First-principles data

When a C atom (bonded to 2 H, C and N; one of 3 alike) of intact adsorbed NEt3 on dehydrated amorphous SiO2 surface exposing strained silicon atoms and bearing 1.4 free OH groups per square nanometer (surface concentration Γ = 0.69 nm⁻²) is calculated with r2SCAN ΔSCF on r2SCAN+rVV10 geometries (remark: its lab check passed, but had no case like this; one small patch, and a learned potential made the glass; the surface is metastable, as it has a lower form), the carbon 1s ionisation energy referred to the adsorbate-free surface's vacuum level after calibration against a single measured line is 292.08 eV.